Simulation summary

V_O–S complex near the a-SiO2/a-InGaZnO4 interface, 1.3 angstroms inside the InGaZnO4 (amorphous) from interface 1 | r²SCAN (remark: one site in one model; the glass itself may hold the carrier; includes a wider rearrangement of the stack; the same calculation in HSE06 missed its lab check) | (+4/+2) charge transition level above the VBM of amorphous InGaZnO4 0.73 eV | (+2/0) charge transition level above the VBM of amorphous InGaZnO4 0.90 eV
O interstitial near the amorphous Al2O3/amorphous InGaZnO4 interface, 5.3 Å into the amorphous InGaZnO4 from interface 2, bonded to 1 Ga + 1 O + 1 Zn at charge +2, bonded to 1 Ga + 2 In at charge -2 | HISS (remark: one site in one model; a metastable level in HSE06; not converged with the cell's size; its depth differs with its charge; the same calculation in HSE06 missed its lab check) | (-1/-2) charge transition level above the VBM of amorphous InGaZnO4 2.00 eV